At the RPBE//r2SCAN+rVV10 level, the reaction O-AlMe2* + O3 → O-AlMe(CH2-OOOH)* (oxidant's insertion; following O-H* + AlMe3 → O-AlMe2* + CH4; the grafted Al is bonded to one O and one OH of the surface) on hydroxylated α-Al<sub>2</sub>O<sub>3</sub>(0001) with 15.3 bridging OH/nm² (in-plane supercell area 1.37 nm²) (remark: not checked against measurements; a higher saddle may lie on the way; one determinant describes ozone poorly; other bonds change too) shows a reverse barrier (largest rise from a minimum to a saddle) of 2.20 eV.

According to HSE06-D3(BJ)//r2SCAN+rVV10, the reaction O-Zr(NEtMe)3* + N2H4 → O-Zr(NEtMe)2(NHNH2)* + HNEtMe (co-reactant's ligand exchange; following O-H* + Zr(NEtMe)4 → O-Zr(NEtMe)3* + HNEtMe; the grafted Zr is bonded to one O and one OH of the surface) on (101) surface of α-cristobalite SiO<sub>2</sub> with 4.9 Q³ silanols per nm² (A<sub>cell</sub> = 1.63 nm²) (remark: r2SCAN+rVV10 missed its lab check on barriers; a barrierless path may exist; a higher saddle may lie on the way; a lower path may exist; other bonds change too) has a reverse barrier (from the adsorbed products) of 1.15 eV.

At the LC-ωPBE level, a Si dangling bond (backed by three Si, a model of the Pb1 centre) near the interface of interface model 2 of SiO<sub>2</sub> on Si(001) (1.1 Å into the Si from interface 2, total charge 0, reaction: Si• + HF → Si-F + H) (remark: one path at one site in one model; the released atom ends up bonded, not free; an end point may not be fully relaxed; the products have a lower arrangement; not checked against measurements) shows a reverse barrier of 1.62 eV and a reaction energy (final less initial state) of -0.09 eV.

At the r2SCAN+rVV10 level, a silicon dangling bond back-bonded to three silicon atoms near the interface of HfSiO<sub>4</sub> with Si(001) (0.5 Å into the Si from interface 2, the lower (001) face of Si against HfSiO4, total charge 0, reaction: Si-Cl + H2O → Si-OH + HCl) (remark: one path at one site in one model; the climb out of an intermediate well exceeds this barrier; more than one step, with one saddle converged; not checked against measurements) shows a reverse barrier of 0.09 eV.

At the ωB97M-V//r2SCAN+rVV10 level, the etch step SF4(g) → F (on 1 Ni) + SF3 (on 2 Ni and 1 O), with the surface's Ni-O parted (SF4 breaking its S-F bond) on bare NiO(100) surface (1.38 nm² slab cell) (remark: not checked against measurements; no Hubbard U; the path starts from an adduct; the saddle covers only a later part of the step; the saddle covers only part of the step) shows a reverse barrier of 0.20 eV.

According to r2SCAN+rVV10, the etch step (*N)3Si(NH2) + HF(g) + H2O(g) → (*N)2SiF(NH2) + *NH + H2O(g) (HF breaking the Si-N back bond, with H2O as the proton's relay) on a-Si<sub>3</sub>N<sub>4</sub> surface model with 4.3 NH<sub>2</sub> sites and 4.3 NH sites per nm² (at the Si atom initially coordinated to four N atoms at 1.73, 1.73, 1.79 and 1.79 Å, breaking the 1.79 Å bond, 1.16 nm² supercell) (remark: this method missed its lab check on barriers; a higher saddle may lie on the way; a lower path may exist; its edge-sharing tetrahedra may be unusually reactive; one patch of a glass that a learned potential made; one site of one small amorphous model; the product has a lower form; the surface is metastable, as it has a lower form) has a reverse barrier (from the adsorbed products) of 0.66 eV.

At the ωB97M-V//r2SCAN+rVV10 level, the reaction Al(CH3)3(g) → Al(CH3)2* + CH3* (dissociative adsorption) at two atoms of one trimer (bare As and bare As) on clean InAs(111)B-(2×2) surface (in-plane supercell area 1.92 nm²) (remark: r2SCAN+rVV10 missed its lab check on barriers; other bonds change too) shows a reverse barrier of 0.19 eV.

At the r2SCAN+rVV10 level, the reaction CH2* → CH* + H* (decomposition of an adsorbed fragment; the group's H moves to a surface Ge atom that is bonded to its site) bridging neighbouring atoms of two dimers in one row (Ge and Ge) on otherwise bare Ge(001)-(2×1) (in-plane supercell area 2.56 nm²) (remark: this method missed its lab check on barriers; other bonds change too; the surface rearranged as it relaxed) shows a reverse barrier of 2.09 eV.

According to HSE06+D3(BJ), a onefold-coordinated O atom bonded to a single Hf near the interface of amorphous HfO<sub>2</sub> on monolayer WSe<sub>2</sub> (1.2 Å into the amorphous HfO2 from interface 1, total charge 0, reaction: O-H → bare O + H on a nearby anion) (remark: one path at one site in one model; the atom ends bonded to another, not bare; not checked against measurements) has a reverse barrier of 0.47 eV and a reaction energy (final less initial state) of 1.24 eV.

According to RPBE, the oxygen vacancy near the interface between nitrided SiO<sub>2</sub> and the polar faces of 4H-SiC (0.6 Å into the amorphous SiO2 from interface 2, the C face, (000-1), of 4H-SiC against nitrided SiO2, total charge 0, reaction: Si-C + H2 → Si-H + H-C) (remark: one path at one site in one model; may include a change elsewhere in the stack; not checked against measurements) has a reverse barrier of 2.22 eV.

At the DFT-r2SCAN level, a Si dangling bond (backed by two O and one Ge) near the interface of SiO2 on Ge(001) (1.1 Å into the amorphous SiO2 from interface 2, total charge +1, reaction: Si-H → bare Si + H in a nearby bond) (remark: one path at one site in one model; a route with other bond changes is lower; the climb out of an intermediate well exceeds this barrier; more than one step, with one saddle converged; the same calculation in HSE06 missed its lab check) shows a reverse barrier of 0.26 eV.

At the RPBE//r2SCAN+rVV10 level, the etch step (*C)2(*CH)CH + NF2(g) → (*C)2(*CH)C• + NHF2(g) (NF2• taking H) on diamond(100)-(2×1) with 1 H per dimer carbon (2 per dimer) (A<sub>cell</sub> = 1.01 nm²) (remark: r2SCAN+rVV10 missed its lab check on barriers; semilocal DFT tends to lower or remove radicals' barriers; the product is barely a minimum) shows a reverse barrier (from the adsorbed products) of 0.02 eV.

At the RPBE//r2SCAN+rVV10 level, the reaction CoCp2 → Co(C5H5)* + C5H5* (dissociative adsorption) on adsorbate-free Ir(111) (in-plane supercell area 1.02 nm²) (remark: r2SCAN+rVV10 missed its lab check on barriers; a higher saddle may lie on the way; the saddle covers only a later part of the step; the saddle covers only part of the step; the saddle may be that of another motion) shows a reverse barrier of 2.42 eV.

At the r2SCAN+rVV10 level, a regular Al-O bond near the interface of SiO2 on the polar faces of Al0.25Ga0.75N (0.1 Å into the amorphous SiO2 from interface 1, the metal face, (0001), of Al0.25Ga0.75N against SiO2, total charge 0, reaction: Al-O + H2 → Al-H + H-O) (remark: one path at one site in one model; not checked against measurements) shows a reverse barrier of 0.05 eV.

According to HSE06-D3(BJ)//r2SCAN+rVV10, the reaction O-Si(OEt)3* + H2O → O-Si(OH)(OEt)2* + EtOH (co-reactant's ligand exchange; following O-H* + Si(OEt)4 → O-Si(OEt)3* + EtOH; the grafted Si is bonded to two O of the surface) on hydroxylated m-HfO<sub>2</sub>(-111) with 2.3 terminal and 2.3 bridging OH groups per nm² (in-plane supercell area 1.31 nm²) (remark: r2SCAN+rVV10 missed its lab check on barriers; a higher saddle may lie on the way; other bonds change too; the barrier may be largely the molecule's release from another site) has a reverse barrier (from the adsorbed products) of 0.50 eV.

At the r2SCAN+rVV10 level, the etch step Cl(g) → Cl (on the site's own Si), with the surface's Ge-Si parted (the first reaction of Cl• near the Si-Si back bond of (*Ge)(*Si)SiCl2; once the site has reacted with 1 Cl2) on Si<sub>0.5</sub>Ge<sub>0.5</sub>(100)-2×1 capped with one Cl per dimer atom (1.22 nm² slab cell) (remark: this method missed its lab check on barriers; another bond may react more easily; includes the strain of a crowded layer; one random arrangement of the alloy; semilocal DFT tends to lower or remove radicals' barriers; the etchant has already bound at the start; the saddle covers only part of the step; the saddle may be that of another motion) shows a reverse barrier of 1.43 eV.